Computed values

Mn(AsF6)2 (manganese(II) hexafluoroarsenate) (space group I-42d, No. 122)
functional: r²SCAN+U
bulk over shear modulus: 3.03
longitudinal sound speed: 2.93 km/s
transverse sound speed: 1.40 km/s
mean sound speed: 1.58 km/s
Debye temperature: 193 K
minimum lattice thermal conductivity: 0.54 W/(m K)

PdIrRh4 (space group P4/mmm, No. 123)
functional: DFT-r2SCAN
remark: metallic, and in good metals electrons carry most of the heat
bulk over shear modulus: 1.94
longitudinal sound speed: 5.76 km/s
transverse sound speed: 3.19 km/s
mean sound speed: 3.55 km/s
Debye temperature: 439 K
minimum lattice thermal conductivity: 1.2 W/(m K)